DFT results

ωB97M-V/C-PCM//B3LYP-D4 run on aqueous cleavage of the Si-H bond of SiF3-H by HF with H3O⁺, 3 further explicit waters, etchant at 1 mol/L, its parts already together, associative path (remark: this method missed its lab check) finished: relative Gibbs energy of the pre-reactive complex (25 °C, separated reactants as zero) = 35.6 kJ mol⁻¹, Gibbs energy of the first transition state relative to the separated reactants (Si-F forms, Si-O forms and H transfer, 25 °C) = 84.3 kJ/mol, Gibbs free energy of the intermediate (adduct) relative to the separated reactants at 25 °C = 76.4 kJ mol⁻¹, free energy of the second transition state (Si–H bond breaking and hydrogen transfer) with respect to the isolated reactants at 25 °C = 94.0 kJ mol⁻¹, relative Gibbs energy of the post-reaction complex (25 °C, separated reactants as zero) = -41.8 kJ mol⁻¹
ωB97M-V/SMD//B3LYP-D4 run on aqueous cleavage of the Si-O bond of Si(OH)3-OC2H5 (a cluster model of deposited SiO2) by water, 3 further explicit waters, in pure water, associative path (remark: this method missed its lab check) finished: relative Gibbs energy of the pre-reactive complex (25 °C, separated reactants as zero) = 9.7 kJ mol⁻¹, ΔG‡(TS1) vs. separated reactants (Si–O formation, 25 °C) = 60.0 kJ mol⁻¹, Gibbs energy change from the separated reactants to the first intermediate (adduct) at 25 °C = 59.2 kJ mol⁻¹, G_rel of intermediate 2 (adduct, 25 °C, reference: reactants at infinite separation) = 94.0 kJ mol⁻¹, ΔG(INT3, adduct) vs. separated reactants at 25 °C = 55.2 kJ mol⁻¹, relative Gibbs energy of the post-reaction complex (25 °C, separated reactants as zero) = 10.4 kJ mol⁻¹
ωB97M-V/SMD//B3LYP-D4 run on F⁻ attack on Si(SiH3)3–H (molecular model of silicon) in water with rupture of the Si–H bond, 1 further explicit water, etchant at 1 mol/L, associative path (remark: this method missed its lab check; with so few waters the separated reactants lie too high, so the etchant seems too reactive) finished: relative Gibbs energy of the pre-reactive complex (25 °C, separated reactants as zero) = 16.1 kJ mol⁻¹, ΔG‡(TS1) vs. separated reactants (Si–F formation, 25 °C) = 24.2 kJ mol⁻¹, Gibbs free energy of the intermediate (adduct) relative to the separated reactants at 25 °C = 12.4 kJ mol⁻¹, free energy of the second transition state (Si–H bond breaking and hydrogen transfer) with respect to the isolated reactants at 25 °C = 71.7 kJ mol⁻¹, relative Gibbs energy of the post-reaction complex (25 °C, separated reactants as zero) = -39.7 kJ mol⁻¹
ωB97M-V/C-PCM//B3LYP-D4 run on the aqueous cleavage of the Zr-O bond of ZrF3-OSi(OH)3 (a cluster model of a silicate of Zr) by HCl, 3 further explicit waters, etchant at 1 mol/L, its parts already together, a path on which the metal first binds the new group (remark: this method missed its lab check; includes the metal's uptake of water; the metal may hold too few waters; forms with a further bridge, which can be much lower, were left out) finished: relative Gibbs energy of the pre-reactive complex (25 °C, separated reactants as zero) = -97.9 kJ mol⁻¹, ΔG‡(TS1) vs. separated reactants (Zr–Cl formation, 25 °C) = -60.5 kJ mol⁻¹, ΔG(INT1) at 25 °C relative to separated reactants (scissile bond intact, incoming non-water ligand coordinated to the metal) = -93.7 kJ mol⁻¹, relative Gibbs energy ΔG of INT2 (bond uncleaved, incoming non-water group bound to the metal, 25 °C, separated reactants as zero) = -102.5 kJ mol⁻¹, Gibbs free energy of TS3 (Zr-O bond cleavage) relative to the separated reactants at 25 °C = -92.0 kJ mol⁻¹, relative Gibbs energy of the post-reaction complex (25 °C, separated reactants as zero) = -103.9 kJ mol⁻¹
ωB97M-V/SMD//B3LYP-D4 run on the aqueous cleavage of the Si-O bond of SiF-O at a corner of the prism Si6O9, on the edge between its two triangles, whose other corners bear H (a cluster model of SiO2) by F⁻, 3 further explicit waters, etchant at 1 mol/L, associative path (remark: this method missed its lab check) finished: relative Gibbs energy of the pre-reactive complex (25 °C, separated reactants as zero) = 28.2 kJ mol⁻¹, ΔG‡(TS1) vs. separated reactants (Si–F formation, 25 °C) = 37.7 kJ mol⁻¹, Gibbs energy change from the separated reactants to the first intermediate (adduct) at 25 °C = -1.9 kJ mol⁻¹, ΔG of TS2 vs. separated reactants (Si–O formation, 25 °C) = 9.0 kJ mol⁻¹, G_rel of intermediate 2 (adduct, 25 °C, reference: reactants at infinite separation) = 2.0 kJ mol⁻¹, ΔG of TS3 vs. separated reactants (Si-O bond breaking, 3 H transfers, 25 °C) = 48.2 kJ mol⁻¹
ωB97M-V/C-PCM//B3LYP-D4 run on aqueous Si(SiH3)3-H + OH⁻ reaction (Si-H cleavage, Si cluster model), 6 further explicit waters, etchant at 1 mol/L, associative path (remark: this method missed its lab check) finished: relative Gibbs energy of the pre-reactive complex (25 °C, separated reactants as zero) = 33.1 kJ mol⁻¹, ΔG‡(TS1) vs. separated reactants (Si–O formation, 25 °C) = 54.7 kJ mol⁻¹, Gibbs free energy of the intermediate (adduct) relative to the separated reactants at 25 °C = 36.3 kJ mol⁻¹, free energy of the second transition state (Si–H bond breaking and hydrogen transfer) with respect to the isolated reactants at 25 °C = 78.2 kJ mol⁻¹, relative Gibbs energy of the post-reaction complex (25 °C, separated reactants as zero) = -50.6 kJ mol⁻¹
ωB97M-V/SMD//B3LYP-D4 run on aq. Br2 oxidation of GeH2(SiH3)-SiH3 (Ge-Si bond, SiGe cluster model), 3 further explicit waters, etchant at 1 mol/L, one-step oxidation (remark: this method missed its lab check) finished: relative Gibbs energy of the pre-reactive complex (25 °C, separated reactants as zero) = 52.5 kJ mol⁻¹, ΔG‡ relative to separated reactants (Ge-Br and Si-Br forming, Ge-Si and Br-Br breaking, 25 °C) = 109.6 kJ mol⁻¹, relative Gibbs energy of the post-reaction complex (25 °C, separated reactants as zero) = -251.7 kJ mol⁻¹
LC-ωPBE-D3(BJ)/SMD//B3LYP-D4 run on breaking of the Ge-Se bond in a cluster model of GeSe, GeH2(OH)-SeGeH3, on reaction with HCl in the aqueous phase, 3 further explicit waters, etchant at 1 mol/L, its parts already together, associative path (remark: this method missed its lab check) finished: relative Gibbs energy of the pre-reactive complex (25 °C, separated reactants as zero) = 11.3 kJ mol⁻¹, Gibbs free energy of the intermediate (adduct) relative to the separated reactants at 25 °C = 38.8 kJ mol⁻¹, Gibbs free energy of TS2 (Ge–Se bond cleavage) relative to the separated reactants at 25 °C = 56.1 kJ mol⁻¹, relative Gibbs energy of the post-reaction complex (25 °C, separated reactants as zero) = 25.3 kJ mol⁻¹